At the PBEsol ΔSCF on r2SCAN+rVV10 geometries level, a Cl atom (bonded to Mo; Cl-Mo 2.27 Å) of intact adsorbed MoOCl4 on Si(100)-(2×1) with two H atoms per dimer, one at each end (coverage 0.85 per nm²) (remark: not checked against measurements; partly dissociated, with a bond stretched by over 18%; at best metastable, as a reacted form is lower; a bond of the surface opens) shows a chemical shift ΔEb of the chlorine 2p3/2 binding energy relative to chlorine bonded to molybdenum in MoOCl₄ vapour of -2.74 eV.

According to r²SCAN, an O atom (bonded to 3 In; 3.12 Å from the defect) at an O vacancy (charge 0; the missing O was bonded to 2 In and 1 Ga; nearest metals Ga at 1.5 Å, In at 1.7 Å, In at 2.2 Å, Ga at 3.3 Å and Ga at 3.5 Å) in amorphous indium gallium zinc oxide with an atomic ratio of In:Ga:Zn = 1:1:2 (remark: not checked against measurements; a learned potential made the glass; with the core hole its sign may differ) has an initial-state O 1s core-level shift (CLS) from the mean O binding energy in the defect-free film of 0.05 eV and an initial-state O 1s core-level shift (CLS) from the same atom's binding energy in the pristine structure of 0.16 eV.

According to DD-r2SCAN, Na on Ca's site next to interstitial F in CaF2 (Fm-3m) (in its lowest form at each charge) (remark: not checked against measurements) has a defect relaxation volume for q = 0 of 12.4 Å^3, a biaxial strain coefficient of the defect formation energy ((001) plane, tensile positive), lowest value over all orientations, charge state 0 of -120 meV/%, a largest (most positive or least negative) strain derivative of the formation energy among defect orientations, (001) biaxial tension, q = 0 of -77 meV/%, a lowest slope of formation energy vs. tensile strain among defect orientations, uniaxial stress along [110], charge 0 of -40 meV/% and a dE_f/dε for uniaxial stress ∥ [110] (ε > 0 in tension, q = 0, max. over orientations) of -15 meV/%.

At the r2SCAN+rVV10 level, an unsupported w-AlN(0001) film (P6_3mc, 6 cation layers) (2×2 cell, with 1 × (OH⁻ added on the positive face and H⁺ added on the negative face) per 33 Å² cell) (remark: not checked against measurements; unsure, as the film's gap is nearly or fully closed in r2SCAN+rVV10; it may have no barrier to the lower form; sensitive to the arrangement of H; only metastable) shows a ΔE_vac (P+ surface minus P− surface) of -3.46 eV.

According to PBEsol on HSE06 geometries, the (Ga_Mg–Ti_Mg) defect complex in rock-salt MgO (charge -1, spin 1, about C2v symmetry, nucleus: Ti with 6 O at 2.16 to 2.28 Å, part of the defect and with the most spin) has a spin density integrated over the atom's Voronoi cell of 1.603 electrons.

At the r2SCAN on r2SCAN+rVV10 geometries level, an F atom (in F5W; bonded to W; F-W 1.86 Å; one of 4 alike) of the adsorbed product of the step WF6 → WF5* + F* on clean Pt(111) surface (coverage 0.94 per nm²) (remark: the program warned about the relaxation's electronic state; the product may have lower forms) shows a ground-state Bader charge of F of -0.61 e, a final-state partial charge on F from Bader analysis, including the charge of the core hole of 0.02 e and a change in adsorbate Bader electron population from the ground state to the core-hole state (overestimates electron transfer) of 0.64.

According to r2SCAN+rVV10, the reaction Mg-O + H2 → Mg-H + H-O of one molecule with one Mg-O bond in amorphous MgSiO3 (at one 1.91 Å bond picked for a low transition state, with the attacked Mg bonded to 5 O, and the leaving O to 1 Si and 2 Mg at angles of 88° and 170° to the bond, at the transition state) (remark: a learned potential made the glass; other bonds change too; the attacked bond doesn't fully break) has a Mg–O distance (attacked atom to leaving atom) of 2.22 angstrom, an interatomic distance from the attacked Mg center to the attacking H of the reacting molecule of 1.83 angstrom, an attacking hydrogen–transferred hydrogen separation of 1.86 angstrom and a distance between the leaving O and the transferred H of 0.99 angstrom.

At the r2SCAN+rVV10 level, the ligand transfer F* + Al(C2H5)3 → C2H5* + AlF(C2H5)2, which hands C2H5 to a top Al atom (originally bonded to 4 F and 2 O) on amorphous AlOF model (1.39 nm² cell) (remark: this method missed its lab check on barriers; a higher saddle may lie on the way; a lower path may exist; a more strongly bound state lies off this path; one site of one small amorphous model; the saddle may be that of another motion; the starting site has a lower form) shows an overall barrier height with desorption, max(Ej − Ei) for state j after state i of 1.65 eV.

At the LDA on r2SCAN+rVV10 geometries level, a free-standing (001) film of 6 cation layers cut from tetragonal (P42/nmc) ZrO2 (indexed on a 3.6 × 3.6 × 5.2 Å cell, with 1 × (O replaced by 2 F) on each face per 26 Å² cell) (remark: not checked against measurements; the film left that phase as it relaxed, and what it became depends on the search; the bare film is only metastable) shows a formation energy of the F-substituted slab from the clean slab and HF with loss of H₂O, per O replaced by 2 F (negative if favourable) of -2.990 eV.

According to r2SCAN+rVV10, a Zn atom (in C2H5Zn; bonded to C, and to 2 O of the surface) of the adsorbed product of the step O-H* + ZnEt2 → O-ZnEt* + C2H6 on (OH + H)/Ge(100)-(2×1) (one pair per dimer, all OH on one side of the row) (coverage 0.78 per nm²) (remark: the product may have lower forms) has a bonded Zn–C distance of 1.93 angstrom, a closest Zn–O contact distance to the surface of 1.82 angstrom, a Zn-O bond length to surface (max) of 2.24 angstrom and a height h above the top non-H atom of the adsorbate-free slab of 0.7 angstrom.

According to RPBE//rev-vdW-DF2, the reaction Al(CH3CH(CH2)CH3)2(MeCp)* → Al(CH3CH(CH2)CH3)(MeCp)* + CH3CH(CH2)CH3* on Al-terminated D023-ZrAl3(110) has a transition-state energy referenced to the vapour-phase reactant of 0.61 eV.

At the RPBE-D3(0) on r2SCAN+rVV10 geometries level, a single Si atom on pristine freestanding graphene (at the transition state for passing through) (remark: bonds of the sheet break open) shows a size of the largest atomic magnetic moment antiparallel to the main moment, integrated over its PAW sphere of 0.12 μB and a maximum atomic magnetic moment, absolute value integrated over the PAW sphere of 0.24 μB.

According to harmonic transition-state theory on rev-vdW-DF2, the reaction cyclo[CH(SiH3)CHCHCHCH]* → (Cp)* + SiH3* on Si-terminated HfSi(210) (axes b < c < a) (remark: this method missed its lab check on barriers) has a log₁₀ of the forward rate constant kf (s⁻¹) at 200 °C of 9.0, a log₁₀ of the forward rate constant kf (s⁻¹) at 300 °C of 9.8, a log₁₀ of the forward rate constant kf (s⁻¹) at 400 °C of 10.4, a log10 of the backward rate constant in site⁻¹ s⁻¹ at 300 °C and unit coverages of 4.1 and a log10 of the reactive sticking probability at 300 °C of 0.0.

According to rev-vdW-DF2, CH₂OH on EtCp-precovered Ir(111) (1.9 EtCp/nm²) (1.61 nm² cell) (remark: this method missed its lab check on clean surfaces) has a formation energy referenced to gas-phase CH₄, H₂O and H₂ of 0.93 eV.

At the rev-vdW-DF2 level, 4L GaSe (AbbA BccB CaaC BccB stacking) (sites lettered from the bottom, anions in capitals) (remark: not checked against measurements) shows a mean on-site electrostatic potential of layer 2 with respect to that of layer 1 (layers labeled from the bottom) of -12.4 mV, a mean on-site electrostatic potential of layer 3 with respect to that of layer 2 (layers labeled from the bottom) of -25.1 mV and a mean on-site electrostatic potential of layer 4 with respect to that of layer 3 (layers labeled from the bottom) of 13.7 mV.

According to B3LYP-D4/C-PCM with no outer waters, WCl(OH)₄(H₂O)⁻ (aq) (octahedral, triplet) has a maximum harmonic frequency ω_max of 3821 cm-1.

At the r²SCAN level, an O atom (bonded to 4 In; 3.88 Å from the defect) at interstitial H (charge -1; as a hydroxyl; nearest metals In at 2.4 Å, Ga at 2.6 Å, In at 2.6 Å, In at 2.7 Å and In at 2.8 Å) in amorphous In-Ga oxide (In:Ga = 3:1) (remark: not checked against measurements; a learned potential made the glass; it may ionize in a larger cell; metals trap two of the electrons, and in HSE06 such forms are almost never as stable as charge +1; without the cell's charged background, about 0.2 eV higher per unit of positive charge; with the core hole its sign may differ) shows an initial-state O 1s core-level shift (CLS) from the mean O binding energy in the defect-free film of -0.19 eV and an initial-state O 1s core-level shift (CLS) from the same atom's binding energy in the pristine structure of 0.04 eV.

According to r²SCAN, a Ga atom (with a share of the trapped electrons; neighbours O at 1.88, 1.89, 2.17 and 2.28 Å; nearest metal Zn at 2.30 Å; 2.79 Å from the defect) at an O vacancy holding one H (charge -1; as H on metal; the missing O was bonded to 3 Ga; nearest metals Ga at 1.5 Å, Ga at 2.0 Å, Zn at 2.7 Å, Ga at 2.8 Å and Zn at 3.4 Å) in amorphous Ga-Zn oxide (Ga:Zn = 2:1) (remark: such values missed their lab check; a learned potential made the glass; metals trap two of the electrons; the sign means little, as η is near 1) has a ⁷¹Ga quadrupole coupling C_Q (eQV_zz/h) of 34.8 MHz and an EFG asymmetry parameter η of 0.93.

At the r²SCAN level, a Ga atom (bonded to 4 O; 3.89 Å from the defect) at an O vacancy (charge +2; the missing O was bonded to 2 In and 1 Ga; nearest metals Ga at 2.1 Å, In at 2.2 Å, In at 2.3 Å, In at 3.1 Å and Zn at 3.4 Å) in amorphous indium gallium zinc oxide with an atomic ratio of In:Ga:Zn = 3:1:1 (remark: not checked against measurements; a learned potential made the glass; without the cell's charged background, about 0.2 eV higher per unit of positive charge; with the core hole its sign may differ) shows an initial-state Ga 1s core-level shift (CLS) from the mean Ga binding energy in the defect-free film of 0.08 eV and an initial-state Ga 1s core-level shift (CLS) from the same atom's binding energy in the pristine structure of 0.12 eV.

At the r²SCAN level, an O atom (bonded to 4 In; 3.17 Å from the defect) at interstitial H (charge +1; as a hydroxyl; nearest metals In at 2.6 Å, In at 2.7 Å, In at 2.8 Å, In at 2.9 Å and In at 3.0 Å) in amorphous In-Zn oxide (In:Zn = 2:1) (remark: not checked against measurements; a learned potential made the glass; without the cell's charged background, about 0.2 eV higher per unit of positive charge; with the core hole its sign may differ) shows an initial-state O 1s core-level shift (CLS) from the mean O binding energy in the defect-free film of -0.09 eV and an initial-state O 1s core-level shift (CLS) from the same atom's binding energy in the pristine structure of 0.12 eV.

At the HSE06 on r2SCAN geometries level, an In atom (bonded to 6 O; 3.56 Å from the defect) at an O vacancy with one H 2.3 Å away (charge +1; as H on metal; the missing O was bonded to 1 In, 1 Ga and 2 Zn; the metals nearest to the vacant site are Ga at 2.0 Å, Zn at 2.2 Å, Zn at 2.4 Å, In at 3.0 Å and Ga at 3.1 Å) in InGaZnO₄ with an amorphous structure (remark: such values missed their lab check, which had only other elements; a learned potential made the glass) shows a ¹¹⁵In quadrupolar coupling constant C_Q of -110 MHz.

According to r²SCAN, the (N_S–W_Mo) defect complex in 2H-MoS₂ (2H polytype, at the measured lattice, charge -1, Cs symmetry) has a length of the defect's N-W bond of 1.998 angstrom and a net μ_spin of 0 μB.

At the RPBE level, substitutional In on the Al sublattice at the Σ5 (310)/[001] STGB in θ-CuAl₂ (one solute atom per 0.91 nm²) (remark: not checked against measurements) shows a solute binding energy at the most stable site relative to a substitutional site in bulk CuAl₂, negative if bound of -0.33 eV.

According to HSE06 ΔSCF on r2SCAN geometries, an O atom (of a hydroxyl; neighbours In at 2.16 Å (which has 6 O), In at 2.25 Å (5 O); H at 0.981 Å; 0.98 Å from the defect) at interstitial H (charge +1; as a hydroxyl; nearest metals In at 2.6 Å, In at 2.6 Å, In at 2.6 Å, In at 2.8 Å and In at 3.4 Å) in non-crystalline In-Zn oxide of metal composition In:Zn = 5:1 (remark: a learned potential made the glass; without the cell's charged background, about 0.2 eV higher per unit of positive charge) has a ΔBE(O 1s) relative to the O mean in the defect-free film of 1.28 eV.